At the r²SCAN+rVV10//rev-vdW-DF2 level, the loss of one O atom from adsorbed MoOCl$_4$ to the Mo(321) surface, leaving MoCl$_4$* and O*, at a NH precoverage of 10.8 per nm² (A = 1.11 nm²) (remark: the same calculation in rev-vdW-DF2 missed its lab check on clean surfaces' barriers; the layer rearranges into a higher form than its reference, and a lower one may exist; a pose with a barely broken bond is lower; an adsorbed state may be short-lived; only an estimate, as no saddle converged) shows an activation barrier from the adsorbed reactant of 0.68 eV.
At the r²SCAN-D4//ωB97X-D3(BJ) level, the gas-phase dissociative electron attachment e⁻ + Cr(CO)5(PH3) → Cr(CO)4(PH3)⁻ + CO (remark: not checked against measurements) shows a thermochemical threshold energy at 0 K of -0.01 eV.